Calculated properties

| Formula | System | Functional | Remark | (+3/+2) charge transition level above the VBM of monolayer MoS$_2$ [eV] | (+2/+1) charge transition level above the VBM of monolayer MoS$_2$ [eV] |
|---|---|---|---|---|---|
| Mo on Al's site near the interface of amorphous Al2O3 on monolayer MoS2 | 2.3 Å into the amorphous Al2O3 from interface 1, at a site bonded to 4 O | r2SCAN+rVV10 | one site in one model; the glass itself may hold the carrier; includes a wider rearrangement of the stack; not converged with the cell's size; the same calculation in HSE06 missed its lab check | 0.39 | 0.96 |